{"formula": "Zr2WCo3AlGe2", "sg": "Pm", "xc": "HSE06", "calculated band-gap energy [eV]": 0.00}
{"formula": "rhombohedral RaTiF6", "sg": "R-3m", "xc": "r2SCAN", "density [g cm⁻³]": 5.336, "average nearest-neighbor distance [angstrom]": 1.999, "a [angstrom]": 7.531, "unit cell dimension c [angstrom]": 7.373, "average distance from the Ti site to its 6 nearest neighbors [angstrom]": 1.878}
{"formula": "InPbSb", "sg": "R3m", "case": "on the lattice of InSnSb", "xc": "PBEsol", "DOS within ~0.2 eV of EF [states/eV per atom]": 0.452}
{"formula": "hexagonal BaHgGe", "sg": "P63/mmc", "xc": "HSE06", "calculated band-gap energy [eV]": 0.00}
{"formula": "thoreaulite (Ta2SnO6)", "case": "-1.5% biaxial strain in the (010) plane", "xc": "DD-RSH-CAM", "calculated Eg^dir [eV]": 3.520}
{"formula": "tetragonal TiZrCN", "sg": "P4mm", "xc": "PBEsol", "DOS within ~0.2 eV of EF [states/eV per atom]": 0.255}
{"formula": "trigonal PbTeWO6", "sg": "P3", "xc": "PET-OMat-S (machine-learned potential)", "incompressibility [GPa]": 43}
{"formula": "tetragonal RhTi4Al5", "sg": "P4/mmm", "xc": "LDA", "DOS within ~0.2 eV of EF [states/eV per atom]": 0.822}